DFT results

When VHf$_{5}$C$_{6}$ (C2/m) is calculated with r2SCAN, the mean distance from the V site to its 6 nearest neighbours is 2.224 Å.